crystal, system, functional, remark, result
Pca2_1 ZrO2 (011) slab in vacuum (8 cation layers), "polar axis c, with 1 × (F⁻ added on the positive face and O replaced by F on the negative face) per 38 Å² cell", one-shot HSE06 on r²SCAN+rVV10 orbitals and geometries, this method missed its lab check; the k-mesh can miss a band edge, "ionisation energy (from the bulk band edge, polarization's positive face) 9.24 eV; ionisation energy (from the bulk band edge, polarization's negative face) 7.28 eV"
isolated slab with 6 metal-atom layers built from bulk antipolar Pbca HfO2 in the (100) orientation, "indexed on a 10.0 × 5.2 × 5.0 Å cell, with 1 HCl taken up on each face per 26 Å² cell", r²SCAN+rVV10, not checked against measurements; sensitive to the arrangement of H; the k-mesh can miss a band edge, ionisation energy (mean of both faces) 8.18 eV; electron affinity (mean of both faces) 3.65 eV; calculated band gap (counting any surface states) 4.53 eV
"t-Hf0.5Zr0.5O2 (112) slab in vacuum (P42/nmc, 8 cation layers)", "indexed on a 3.6 × 3.6 × 5.2 Å cell, Hf and Zr in alternate planes, with 2 H2O taken up on each face per 37 Å² cell", r²SCAN+rVV10, the same calculation in HSE06 missed its lab check; it may have no barrier to the lower form; sensitive to the arrangement of H; only metastable; the k-mesh can miss a band edge, "ionisation energy (from the bulk band edge, mean of both faces) 7.13 eV"